DFT (r2SCAN) gives Pb3Sn2Se4Te (R3m) a frequency of the lowest Γ-point optical mode (negative values denote imaginary frequencies) of -27.71 cm⁻¹.